Computed values

PdBi2 [Pnnm], (101) surface by r²SCAN → E_vac − EF 4.30 eV
O5Tl4U [#87] by r²SCAN → modulus of elasticity in shear 20 GPa, Young's modulus (Y) 51 GPa
BaBeGeO4 [#33] by HSE → calculated energy band gap 5.66 eV
HfO6Ti2 [#150] by r2SCAN+rVV10 → modulus of elasticity in shear 101 GPa, Young's modulus (Y) 263 GPa
CuGe7V16O48 [P-1] by r2SCAN+U → mean atomic volume 10.4 Å³/atom
As2Ca2O7 [#2] by r²SCAN → mean atomic volume 13.0 Å³/atom
NOTi6 [#163] by r²SCAN → mean atomic volume 13.6 Å³/atom
C2N6Ru [#42] by r²SCAN → mass density 2.32 g/cm3, energy relative to competing phases 88 meV per atom, E_coh 5.50 eV/atom
AlMo31O48 [#146] by r2SCAN+U → maximum local magnetic moment 1.71 Bohr magnetons, magnetisation μ0M 0.04 T
AlBaGaMg2N4 [#82] by r²SCAN → mean atomic volume 13.2 Å³/atom
orthorhombic Ga2Se3 by r2SCAN+rVV10 → formation enthalpy -0.68 eV/atom [experimental value: Ga2Se3 (phase not stated): formation enthalpy = -406 kJ/mol]
NaS7W3 [#1] by HSE → calculated energy band gap 2.34 eV